With GGA-PBEsol, we obtain for AuCuGa2TeSe3 [Cm] an isotropic shear modulus μ (Hill approximation) of 22.20 GPa, an aggregate Young's modulus Y (VRH) of 59.72 GPa, a highest Gamma-point phonon wavenumber of the calculated cell of 241.2 cm-1, a ΔH$_{mix}$ relative to AuCuGa$_2$Te$_4$ (I$\bar{4}$2m) and AuCuGa$_2$Se$_4$ (I$\bar{4}$2m) of 9.538 meV per atom, a VRH Poisson's ratio of 0.345 and a v$_L$ (polycrystal) of 3.771 km s⁻¹.
Calculations on CrHf$_2$Mo$_3$ [R$\bar{3}$m] with r2SCAN-L yield a volume per atom of 17 Å³ per atom.
With HSE06, we obtain for CaHfN$_2$ [R$\bar{3}$m] a computed band gap of 0.0 eV.
With GGA-PBEsol, we obtain for NbW2CN2 [Amm2] a DOS within ~0.2 eV of E$_F$ of 0.336 states/eV per atom, an isotropic shear modulus μ (Hill approximation) of 231.3 GPa, an aggregate Young's modulus Y (VRH) of 576.2 GPa, a directionally averaged bare plasma frequency of 4.343 eV, a directionally averaged resistivity–mean free path product of 12.76 10⁻¹⁶ Ω m² and a VRH Poisson's ratio of 0.246.